Calculated properties

[HSE06@PBE] WO2, sheet: VBM depth below vacuum = 6.74 eV
[GGA-PBE] Ga3As3H2, 2D form, fixed Ga3P3H2 cell (remark: doubtful): VBM depth below vacuum = 3.17 eV
[HSE] ordered SnS1.25Se0.75, 2D form (remark: doubtful): VBM depth below vacuum = 6.63 eV
[GGA-PBE] NiCl2 (nickel dichloride), 2D form, strained -1.2% along both in-plane axes: VBM depth below vacuum = 6.63 eV
[HSE06@PBE] ordered SnS0.75Se0.25, 2D form, strained +0.75% along both in-plane axes (remark: doubtful): VBM depth below vacuum = 4.44 eV
[HSE03] Bi5SbS9, sheet, +2% biaxial strain in its plane: VBM depth below vacuum = 6.57 eV
[GGA-PBEsol] LiBiCl4, 2D form: VBM depth below vacuum = 7.40 eV
[HSE06@PBE] In6Se5S, 2D form, strained +2.4% along both in-plane axes (remark: doubtful): VBM depth below vacuum = 6.39 eV
[RPBE] Bi2As2SeTe2S3, 2D form (remark: doubtful): VBM depth below vacuum = 5.36 eV
[r²SCAN] Hf2SnS3Se3, 2D form, strained -3% along both in-plane axes: VBM depth below vacuum = 5.97 eV
[r²SCAN] MgSn3O4, 2D form (remark: doubtful): VBM depth below vacuum = 5.66 eV
[DFT-LDA] InSe (indium monoselenide), 2D form, strained +1.5% along both in-plane axes: VBM depth below vacuum = 5.99 eV
[optB88-vdW] SnSSe, 2D form, -1.2% uniaxial strain along the shortest lattice vector (remark: doubtful): VBM depth below vacuum = 6.81 eV
[GGA-PBEsol] Sb2AsPO8, 2D form (remark: doubtful): VBM depth below vacuum = 6.59 eV
[HSE06@PBE] W2Mo2Se3STe4, sheet, +0.5% biaxial strain in its plane (remark: doubtful): VBM depth below vacuum = 5.65 eV
[HSE] GeS2, sheet: VBM depth below vacuum = 6.44 eV